Simulation summary

Within DFT-PBEsol, a (100)-oriented HfVO4 surface (space group C2/m) (12.1 Å thick) is found to have a surface energy of 0.99 J/m².
The (10-10) surface of Hf3Pd2In3 (space group P-62m) (6.4 Å film) was studied in SevenNet-0 (machine-learned potential), where its surface energy equals 1.60 J/m².
Within DFT-PBEsol, the (100) surface of Zr4N5 (space group I4/m) (7.2 Å film) is found to have a surface energy of 1.60 J/m².
a (110)-oriented BaSr2Zn surface (space group P4mm) (8.5 Å thick) was studied in DFT-r2SCAN, where its surface energy equals 0.43 J/m².
The (001) facet of Al (aluminum) (8.0 Å thick) was studied in rSCAN (remark: doubtful: it includes the strain energy of another functional's geometry), where its surface energy equals 1.01 J/m². In the lab, Al (Fm-3m) shows a mean surface energy of 1.14 J/m² (in ultra high vacuum or helium).
a (100)-oriented CuAl2-type Ta2Ni surface (9.2 Å thick) was studied in DFT-r2SCAN, where its surface energy equals 3.02 J/m².
Within HSE03, a (100)-oriented SrRuIrGa2 surface (space group I-4m2) (6.4 Å thick) (remark: doubtful: it includes the strain energy of another functional's geometry) is found to have a surface energy of 1.53 J/m².
The (100) surface of ZrTiSi4 (space group Pmma) (10.8 Å film) was studied in DFT-HSE06 (remark: doubtful: it includes the strain energy of another functional's geometry), where its surface energy equals 1.63 J/m².
a (100)-oriented La5Ir2Zn5 surface (space group C2/m) (5.7 Å thick) was studied in BLYP (remark: doubtful: it includes the strain energy of another functional's geometry), where its surface energy equals 0.89 J/m².
a (001)-oriented LaScIn surface (space group P4/nmm) (7.8 Å thick) was studied in DFT-r2SCAN, where its surface energy equals 0.56 J/m².
Within DFT-HSE06, a (110)-oriented Ti2RuNi2Al5 surface (space group P4/mmm) (6.2 Å thick) (remark: doubtful: it includes the strain energy of another functional's geometry) is found to have a surface energy of 1.97 J/m².
Within DFT-PBEsol, the (110) surface of V3Se4 (space group C2/m) (16.0 Å film) (remark: not the ground state) is found to have a surface energy of 0.94 J/m².
Within r2SCAN+SOC, the (101) surface of Sc6C2Bi3 (space group I4/mmm) (13.0 Å film) (remark: doubtful: it includes the strain energy of another functional's geometry) is found to have a surface energy of 0.98 J/m².
The (100) surface of WCo2Ni (space group I4/mmm) (9.0 Å film) was studied in DFT-r2SCAN, where its surface energy equals 3.41 J/m².
Within DFT-r2SCAN, the (10-10) surface of Y2Pt3Cu (space group P63/mmc) (9.4 Å film) is found to have a surface energy of 1.67 J/m².
Within HISS, a (010)-oriented Ba6PdAg5 surface (space group Cmmm) (16.7 Å thick) (remark: doubtful: it includes the strain energy of another functional's geometry) is found to have a surface energy of 0.40 J/m².
a (110)-oriented TaWGe2Si2 surface (space group P4/mmm) (9.3 Å thick) was studied in DFT-PBEsol, where its surface energy equals 2.19 J/m².
The (001) facet of ZnWO4 (zinc tungstate) (space group P2_1/c) (10.3 Å thick) was studied in DFT (LDA) (remark: doubtful: it includes the strain energy of another functional's geometry), where its surface energy equals 1.07 J/m².
Within SevenNet-l3i5 (machine-learned potential), a (11-20)-oriented ordered Zr0.5Ti0.5B2 surface (space group P6/mmm) (4.6 Å thick) is found to have a surface energy of 2.87 J/m².
Within DFT (LDA), a (100)-oriented Mg3SSe2 surface (space group Immm) (3.8 Å thick) (remark: doubtful: it includes the strain energy of another functional's geometry) is found to have a surface energy of 0.71 J/m².
Within DFT-PBEsol, a (001)-oriented LaIrIn4 surface (space group Pmma) (7.4 Å thick) is found to have a surface energy of 1.00 J/m².
a (110)-oriented V8Al surface (space group I4/mmm) (6.3 Å thick) was studied in DFT-PBEsol, where its surface energy equals 3.00 J/m².
a (100)-oriented NbCrTe5 surface (space group P2_1/m) (8.8 Å thick) was studied in DFT (LDA) (remark: doubtful: it includes the strain energy of another functional's geometry), where its surface energy equals 0.63 J/m².
Within DFT-r2SCAN, a (100)-oriented CaRuCoSi2 surface (space group I-4m2) (12.0 Å thick) is found to have a surface energy of 2.02 J/m².
a (111)-oriented Ta2Co6B surface (space group Fm-3m) (8.5 Å thick) was studied in MACE-MPA-0 (machine-learned potential), where its surface energy equals 2.42 J/m².
a (110)-oriented TiPdCuIn surface (space group F-43m) (11.1 Å thick) was studied in DFT (LDA) (remark: doubtful: it includes the strain energy of another functional's geometry), where its surface energy equals 1.78 J/m².
a (010)-oriented HgGa2Se2 surface (space group C2/m) (3.7 Å thick) was studied in DFT-r2SCAN (remark: doubtful: it includes the strain energy of another functional's geometry), where its surface energy equals 0.41 J/m².
a (110)-oriented Ta3In surface (space group P4/mmm) (12.1 Å thick) was studied in BLYP (remark: doubtful: it includes the strain energy of another functional's geometry), where its surface energy equals 1.38 J/m².
Within DFT-PBEsol, a (110)-oriented TiAu3Zn2 surface (space group P4/mmm) (6.5 Å thick) is found to have a surface energy of 1.26 J/m².
Within MS-PBEl, the (100) facet of AgSO4 (silver(II) sulfate) (space group I-4) (5.9 Å thick) (remark: doubtful: it includes the strain energy of another functional's geometry) is found to have a surface energy of 0.09 J/m².
Within DFT-PBEsol, a (001)-oriented Pt4NiCu4 surface (space group I4/mmm) (7.3 Å thick) is found to have a surface energy of 2.12 J/m².
a (10-10)-oriented La2Pd3Zn6 surface (space group P-62m) (6.6 Å thick) was studied in HISS (remark: doubtful: it includes the strain energy of another functional's geometry), where its surface energy equals 1.11 J/m².